First-principles data

Q: What does GGA-PBEsol give for CsRbCdSnCl$_{6}$ [R3, #146]?
A: The volume is 30.2 Å³ per atom.